According to DD-PBE0 on HSE06 geometries, a Sr-for-Al substitution in aluminum nitride (AlN) (charge +2, spin 3/2, about Cs symmetry, nucleus: N with 4 Al at 1.85 to 1.91 Å, 2.78 Å from the atom with the most spin, mean of 2 alike) (remark: the ground state is unsure; the sign means little, as η is near 1) has a C<sub>Q</sub>(¹⁴N) of 0.11 MHz.